Compound; Space group; Functional; Total magnetic moment per atom [μB per atom]
lead metatantalate (PbTa₂O₆); No. 162; DFT (PBE); 0.0